First-principles data

PBEsol ΔSCF on r2SCAN+rVV10 geometries predicts that a C atom (in C4H10Ga; bonded to 3 H and C; 2.2 Å above the adsorbate-free surface's top heavy atom) of the adsorbed product of the step GaEt3 → GaEt2* + Et* on clean (1̄11) face of HfO₂ in the monoclinic phase (adsorbate coverage of 0.76 per nm²) (remark: not checked against measurements; the product may have lower forms) has a core-level C 1s binding-energy shift (relative to C bonded to 3 H and C in gaseous GaEt3) of -0.67 eV. PBEsol with a finer k-mesh on r2SCAN+rVV10 geometries gives a polar Pca2_1 ZrO₂(001) slab between the Ti faces of two TiN(111) electrodes shorted together (8 cation planes thick, rock-salt TiN strained to fit the film, abrupt single-domain model, polarization counted from cubic fluorite, with 1/2 O added and 1/2 H added for each outermost cation at its top interface, polarized toward the top interface) (remark: not checked against measurements; includes any change in the interface's reconstruction) an energy change from the stoichiometric interface (relative to O2 and H2 at 0 K, uncorrected) of -6.01 eV per OH added. r2SCAN predicts that a pair made of a Be-on-Ga substitution and an O-on-As substitution (Be_Ga–O_As) in GaAs (charge 0, C3v symmetry, atom: the defect's Be, with 3 As as neighbours) has an on-site force constant (stiffest axis, with all other atoms held) of 9.74 eV/Å², an on-site force constant (middle axis, with all other atoms held) of 9.74 eV/Å² and an on-site force constant (softest axis, with all other atoms held) of 2.86 eV/Å². RPBE//rev-vdW-DF2 gives the reaction CO* → C* + O* on Si/Ti-terminated C54-TiSi2(131) (axes a < b < c) (remark: not checked against measurements; the surface itself rearranges) a reaction energy (each species adsorbed separately) of -0.83 eV. PBEsol on HSE06 geometries predicts that a pair made of an Ag-on-Zn substitution and a Li-on-Zn substitution (Ag_Zn–Li_Zn) in ZnO (charge 0, spin 1, about Cs symmetry, nucleus: Zn with 4 O at 1.92 to 2.01 Å, 3.34 Å from the atom with the most spin, mean of 2 alike) has a net spin on the atom (in its Voronoi cell) of 0.011 electrons. rev-vdW-DF2 gives the band of the symmetric Hf-O stretch of OH bonded to two Hf (mixed with the Hf-O stretch of O bonded to two Hf; one mode per cell) at the reacting site after the step Hf-O-H* + Hf(NMe2)4 → Hf-O-Hf(NMe2)3* + HNMe2 (earlier: HfCl4 binds at O-H and loses Cl as HCl, then H2O replaces the grafted group's Cl with OH, releasing HCl (three times)) on SiO₂(101) (α-cristobalite, 4.9 single silanols/nm²) (slab model with a cell area of 1.6 nm²) (remark: such values missed their lab check in r2SCAN+rVV10; the product may have lower forms; less sure, as it couples to atoms that were held) a harmonic wavenumber of 577 cm-1. HSE06//r2SCAN+rVV10 gives the reaction O(g) → O(surface) on O-covered InP(110) at a coverage of 8.2 O atoms/nm², starting from the clean surface (in-plane supercell area: 1.47 nm2) (remark: r2SCAN+rVV10 missed its lab check on metals; a rebuilt layer, which a real surface needn't reach) a mean reaction energy (from zero up to this coverage) of -5.66 eV. transition-state theory on PBEsol with r2SCAN+rVV10's prefactor predicts that a single Al adatom at a type-A step edge (square microfacet) of Zn(0001) (remark: the same calculation in r2SCAN+rVV10 missed its lab check on barriers; the adatom is metastable, as it's lower once it enters or rearranges the surface; the prefactor is assumed, and may be tenfold off; only a scale, as the barrier is under 3 kT) has a rate per path of descending the step by exchange (25 °C) of 1.3e+12 s⁻¹, a rate per path of descending the step by exchange (100 °C) of 1.5e+12 s⁻¹, a rate per path of descending the step by exchange (250 °C) of 1.7e+12 s⁻¹ and a rate per path of descending the step by exchange (400 °C) of 1.9e+12 s⁻¹. transition-state theory on r2SCAN+rVV10 gives the reaction GeCl3* → GeCl2* + Cl* (decomposition of an adsorbed fragment; the group's Cl moves to a surface Ge atom that is two bonds from its site, and its Ge atom bonds to a surface Ge atom that is two bonds from its site) at the two atoms of one dimer (Ge-GeCl3 and Ge-Cl) on clean Ge(001)-(2×1) apart from the reaction site (2.56 nm² simulation cell) (remark: this method missed its lab check on barriers; a higher saddle may lie on the way; a state with two lone dangling bonds may have a lower, spin-polarized form; other bonds change too) a log10 of the rate constant of crossing the barrier in s⁻¹ (300 °C) of 5.7, a log10 of the rate constant of crossing the barrier in s⁻¹ (400 °C) of 6.8 and a log10 of the rate constant of crossing the barrier in s⁻¹ (500 °C) of 7.7. HSE06 on r2SCAN geometries gives a Zn atom (with a share of the trapped electrons; neighbours O at 1.97, 2.05 and 2.07 Å; nearest metal Zn at 2.50 Å; 1.58 Å from the defect) at an O vacancy with one H 2.9 Å away (charge -1; as H on metal; the missing O was bonded to 4 Zn; the metals nearest to the vacant site are Zn at 1.1 Å, Zn at 1.6 Å, Zn at 2.2 Å, Zn at 3.2 Å and Zn at 3.3 Å) in amorphous In-Ga-Zn oxide (In:Ga:Zn = 1:1:4) (remark: such values missed their lab check; a learned potential made the glass; metals trap two of the electrons, and in HSE06 such forms are almost never as stable as charge +1; includes a lasting rearrangement of the glass) a quadrupole coupling C_Q of ⁶⁷Zn of -12.7 MHz and a field-gradient asymmetry η of 0.05. rev-vdW-DF2 predicts that Rh(acac)(cod) adsorbed on Rh(211) precovered with 5.6 Al per nm² (1.78 nm² cell, acac: acetylacetonate, cod: 1,5-cyclooctadiene) (remark: this method missed its lab check on clean surfaces; it may split as it lands; the clean surface was searched harder than the layer) has a change in adsorption energy from the clean surface (positive if weaker) of 0.30 eV. ωB97M-V/SMD//B3LYP-D4 predicts that In–As bond scission in In(OH)₂(H₂O)-AsH₂, a molecular model of InAs, via acidic hydrolysis with H₃O⁺ in water (microsolvated by 3 additional H2O, c(etchant) = 1 mol/L, bond hydrolysis) (remark: this method missed its lab check; the change with temperature is unreliable; the metal has fewer neighbors than in many solids, so may react far more easily than its film; the metal may hold too few waters; ωB97M-V's barriers on metals are below measured ones) has a log10 of the Eyring rate per bond in s⁻¹ (80 °C, 1 mol/L of etchant) of -2.1 and a log10 of the Eyring rate per bond in s⁻¹ (160 °C, 1 mol/L of etchant) of 0.7.